Computed values

r2SCAN meta-GGA predicts that W3MoC4 (P-6m2) has a bulk modulus K of 395 GPa. vdW-DF-cx gives LiSmSi (Pnma, no. 62) a formation enthalpy of -0.57 eV atom⁻¹. r2SCAN meta-GGA predicts that NaDyTi2O6 (Pmn21) has a volume of 10.9 Å3/atom. r2SCAN+rVV10 predicts that a (001) slab of ordered In0.875Al0.125S (Pm, no. 6) has a surface energy γ of 0.79 J m-2. r2SCAN meta-GGA gives a (11-21) slab of CoNi2CuGa6 (P3m1, no. 156) (treated as non-magnetic) a surface energy γ of 1.47 J m-2. r2SCAN meta-GGA gives Au4AlS2 (P-3, no. 147) a volume of 17.8 Å3/atom. HSE06 hybrid DFT gives Si4B2O11 (C2/m) a theoretical E_gap of 7.40 eV. r2SCAN+rVV10 predicts that a (10-13) slab of Na2Cd (P63/mmc, no. 194) has a surface energy γ of 0.24 J m-2. evGW0 from r2SCAN gives CaCdGe2N4 (I-4, no. 82) a minimum direct band gap (evGW0) of 2.96 eV. r2SCAN meta-GGA predicts that KFe8Sc15S32 (R-3m, no. 166) has a theoretical E_gap of 0.00 eV. r2SCAN meta-GGA gives a (113) slab of VO2 (P4/nmm, no. 129) a surface energy γ of 0.42 J m-2. rev-vdW-DF2 predicts that Ga8SbBr8Cl7 (P1) has a formation enthalpy of -0.82 eV atom⁻¹. the study of a defect (r2SCAN, against HSE06's band edges) gives interstitial H (H_i) in perovskite CaTiO3 (Pnma, no. 62) a defect formation energy for a midgap Fermi level, minimized over the allowed atomic chemical potentials of 0.21 eV. r2SCAN meta-GGA gives Ti7TaC8 (Fm-3m, no. 225) a formation enthalpy of -0.98 eV atom⁻¹. r2SCAN+rVV10 gives Hf15N16 (R-3m, no. 166) a magnetization M of 0.00 μB per atom. HSE06 hybrid DFT predicts that M-type GdTaO4 (C2/c, no. 15) has a theoretical smallest direct band-gap energy Eg,dir of 5.90 eV. r2SCAN meta-GGA gives a (001) slab of anti-Ruddlesden-Popper Sr4P2O a surface energy γ of 0.62 J m-2. r2SCAN+rVV10 predicts that MgAl2CS2 (P-3m1, no. 164) has a G of 44 GPa and an elastic modulus (E) of 116 GPa. r2SCANh gives CdGa24PbAs26 (R3, no. 146) a volume of 23.1 Å3/atom. HSE06 hybrid DFT predicts that RbHf2N3 (P-3m1, no. 164) has a theoretical E_gap of 2.57 eV. r2SCAN meta-GGA gives a (110) slab of Mg6Zn5In2Sb2O18F2 (I-4, no. 82) a surface energy γ of 1.47 J m-2. the study of a defect (r2SCAN+rVV10, against HSE06's band edges) predicts that Zn replacing In (Zn_In) in ordered In0.875Ga0.125P (F-43m, no. 216) has a defect formation energy for a midgap Fermi level, minimized over the allowed atomic chemical potentials of 0.21 eV. r2SCAN meta-GGA predicts that AgMnS2 (I-42d) has a maximum magnetic moment on an individual atom of 3.77 μ_B, a μ0M of 0.54 T, an absolute value of the spin polarization at EF of 100 % and a lowest energy among non-FM spin configurations, referenced to FM of 82 meV per magnetic atom. r2SCAN+rVV10 gives RbTaI2Br4 (Ama2) a formation enthalpy of -1.14 eV atom⁻¹. r2SCAN meta-GGA gives Bi4O9 (R-3m, no. 166) a formation enthalpy of -0.88 eV atom⁻¹. r2SCAN meta-GGA predicts that a (110) slab of Th4TiN5 (Immm, no. 71) has a work function of 2.31 eV. r2SCAN meta-GGA gives interstitial H (H_i) in Sr3ZrGe2O9 (P-3m1, no. 164) a binding energy (BE) of one additional H atom of -2.28 eV, a ΔV on adding one H atom of 20.0 Å³ and a net cell magnetic moment change ΔM for one added H atom of 1 μ_B. r2SCAN meta-GGA predicts that ScMoGaGe3 (C2) has a magnetization M of 0.00 μB per atom. r2SCAN meta-GGA predicts that LiSrBiMoO6 (P21/m, no. 11) has a density of 5.07 g/cm3, a decomposition energy ΔEd (compound minus competing phases) of 48 meV per atom and an E_coh per atom of 5.09 eV atom⁻¹. r2SCAN+U+rVV10 gives Na2Co5O10 (P-1) a volume of 11.0 Å3/atom. r2SCAN meta-GGA predicts that Bi3Ga5O12 (Ia-3d, no. 230) has a density of 7.88 g/cm3, a decomposition energy ΔEd (compound minus competing phases) of 25 meV per atom and an E_coh per atom of 4.54 eV atom⁻¹. r2SCAN+rVV10 predicts that a neutral vacancy on the Ag sublattice (V_Ag) in AgCdInSe3 (Cm, no. 8) (Ag-rich regime) has a ΔEf of 0.52 eV.